Simulation summary

* sphalerite-type BeO with Zn occupying 33.3% of the cation sublattice, zero pressure, one Be32Zn16O48 SQS: r2SCAN+rVV10 Q_Bader(Be), mean 1.76 e, Q_Bader(Zn), mean 1.27 e, Q_Bader(O), mean -1.60 e